crystal	symmetry	case	functional	density of states within about 0.4 eV of the Fermi level [states/eV per atom]
BeGeAs2	R3m	Bi substituting for Ge, 1 in 7	DFT-PBE	0.119
TaSnSe4	P-3m1	Sb substituting for Sn, 1 in 4	r2SCAN+rVV10	0.364
HfSeTe	No. 156	neutral Hf vacancy (V_Hf), supercell of 27 atoms	r2SCAN+D3(BJ)	0.207
CdSeSn₂Te₂	No. 156	-	DFT-PBEsol	0.204